Computed values

Q: What does HSE06 give for alpha-NaFeO2-type SrHfN2 (R-3m)?
A: The calculated bandgap is 1.19 eV.

Task: estimate the r²SCAN+rVV10 result for a (210) slab of cubic Ta3Al2N (P4132, #213).
Answer: work function φ 4.10 eV